Computed values

DFT (r2SCAN) predicts that Al at a Hf site in the (101) twin boundary of the monoclinic HfO$_2$ polymorph (most stable site, charge -1, one solute atom per 0.82 nm²) (remark: no finite-size charge correction) has a closest Al-O separation at the solute atom of 1.85 Å, a Bader charge of the Al solute of 2.59 e and a Voronoi polyhedral volume of the Al solute atom of 8.4 Å^3.